We ran SevenNet-0 (machine-learned potential) on AlGa2F9 [P-3m1] (remark: doubtful: the cell and its end members may not have kept one structure) and found that its excess enthalpy over a mechanical mixture of Pm-3m AlF3 and Pm-3m GaF3 is 4.058 meV/atom.